Simulation summary

## tetragonal moly disilicide (MoSi2) (space group I4/mmm), isolated 1.19 nm thick (101) slab, slab of 12 atomic layers cleaved to leave Si 0.99 Å above the underlying Mo plane on each face, upper face carrying an ordered array of 7.4 F adatoms per nm²
DFT (r2SCAN) results
remark: not checked against measurements
surface binding energy per adsorbed F atom with respect to ½ F2 (negative if favourable, not ZPE-corrected): -4.23 eV

## Pt (space group Fm-3m), free-standing 1.13 nm thick (111) film, 5 atomic layers, with 7.5 F atoms/nm² adsorbed in an ordered layer on the top face
RPBE on rescaled PBEsol geometries results
remark: not checked against measurements
surface binding energy per adsorbed F atom with respect to ½ F2 (negative if favourable, not ZPE-corrected): -1.67 eV